Computed values

| crystal | symmetry | case | method | remark | γ_surf [J/m2] |
|---|---|---|---|---|---|
| SrMgPdSi2 | I-4m2 | (100) surface plane, film 4.2 angstroms in thickness | GGA-PBEsol | - | 1.00 |
| Pd2NiAu | R-3m | (11-20) surface plane, film 8.3 angstroms in thickness | r2SCAN+rVV10 | doubtful: it includes the strain energy of another functional's geometry | 1.97 |
| PdAg2GaF6 | P-1 | (110) surface plane, film 12.9 angstroms in thickness | SevenNet-l3i5 (machine-learned potential) | doubtful: the cells may differ in a second way, such as a distortion that only some of them made, so their differences needn't come from the stated change | 0.31 |
| Ti5C4O | Immm | (001) surface plane, film 22.8 angstroms in thickness | MS-PBEl | doubtful: it includes the strain energy of another functional's geometry | 3.49 |
| Ti2Ru5Al3 | P2/m | (110) surface plane, film 8.3 angstroms in thickness | HISS | doubtful: it includes the strain energy of another functional's geometry | 3.11 |
| Rb2VF2Br4 | I4/mmm | (101) surface plane, film 11.6 angstroms in thickness | PBEsol+SOC | doubtful: it includes the strain energy of another functional's geometry | 0.06 |
| AgCu4 | P4/nmm | (101) surface plane, film 10.7 angstroms in thickness | HSE06 hybrid DFT | doubtful: it includes the strain energy of another functional's geometry | 1.30 |
| Pd6Au5Ag | P2/m | (001) surface plane, film 20.6 angstroms in thickness | optPBE-vdW | doubtful: it includes the strain energy of another functional's geometry | 1.13 |
| RuPd5GeSi2 | Amm2 | (110) surface, 5.2 Å film | r2SCAN meta-GGA | - | 1.59 |
| CdZn3Se2Te2 | Cm | (010) surface, 6.3 Å film | GGA-PBEsol | - | 0.31 |
| ScZr8 | I4/mmm | (001) surface, 6.6 Å film | HSE06 hybrid DFT | doubtful: it includes the strain energy of another functional's geometry | 1.46 |
| TiVC | I-4m2 | (100) surface plane, film 4.1 angstroms in thickness | WC | doubtful: it includes the strain energy of another functional's geometry | 2.30 |